ordered Hf0.5Zr0.5O2 [Pc], Ta_Hf–Ga_Hf complex, polar orthorhombic phase, Hf and Zr in alternate (001) planes, charge -1, spin 1/2, about C1 symmetry, nucleus: Zr with 7 O at 2.08 to 2.29 Å, 3.39 Å from the atom with the most spin | DD-PBE0 on HSE06 geometries (remark: hardly checked against measurements for such a metal; the isotropic part lacks core polarization) | axial hyperfine parameter b of ⁹¹Zr (defined by A∥ = a + 2b) 0.67 MHz